Simulation summary

Formula & Symmetry & Case & Functional & Remark & Result \\
\hline
Nb2B2C & P-3m1 & - & isotropic Eliashberg theory in r2SCAN & - & superconducting temperature by isotropic Eliashberg theory in r2SCAN 6.4 K \\
La$_3$BiO$_7$ & Cmcm, No. 63 & temperature: 900, bands: hse06, carriers: electrons, doping: 19 & AMSET without the carriers' screening of phonons (r2SCAN's bands fitted to HSE06's, with spin-orbit coupling) & - & mobility of electrons at 900 K by AMSET 3 cm²/(V s); mobility of electrons at 900 K by AMSET along the second-best axis 2 cm²/(V s); share of polar phonons in the pure crystal's scattering of electrons at 900 K 99 %; rate at which polar phonons scatter electrons in the pure crystal at 900 K 767.8 per ps; mobility with 10¹⁹ electrons per cm³ at 900 K by AMSET 3 cm²/(V s); conductivity with 10¹⁹ electrons per cm³ at 900 K by AMSET 4 S/cm \\
Ca6Sn2NF & Fm-3m & temperature: 600, carriers: holes, doping: 19 & AMSET, without screening, in r2SCAN with spin-orbit coupling & - & mobility of holes at 600 K by AMSET 137 cm²/(V s); Seebeck coefficient with 10¹⁹ holes per cm³ at 600 K by AMSET 233 μV/K; peak power factor with holes at 600 K by AMSET 14.3 μW/(cm K²) \\
SrRh$_2$Al$_4$Si$_2$ & P4/mmm, No. 123 & - & r2SCAN, with independent particles & - & film's extinction coefficient k at 365 nm 2.58; film's refractive index n at 365 nm 2.49 \\
HoHCl$_2$ & P6$_3$/mmc, No. 194 & - & r2SCAN+rVV10 & 4f moments left out & magnetic moment 0.00 μB/atom \\
Sr$_{16}$Ni$_{13}$H$_{48}$ & Fm-3m, No. 225 & - & DFT-PBEsol & - & formation energy -0.51 eV/atom \\
GaSi2Se & P3m1 & - & r2SCAN+rVV10 & - & volume 22.4 Å³/atom \\
HgTc$_2$O$_8$ & P-3, No. 147 & - & derived from G₀W₀@r2SCAN & - & calculated least direct gap by G0W0, before the exciton 4.50 eV \\